Computed values

With PBEsol+SOC, we obtain for A15 iron (space group No. 223) (biaxially strained by +2.4% in the (001) plane, cell otherwise fixed) a density of states N(E) averaged over approximately EF ± 0.2 eV of 1.124 states/eV per atom and a maximum absolute local orbital moment of 0.049 Bohr magnetons.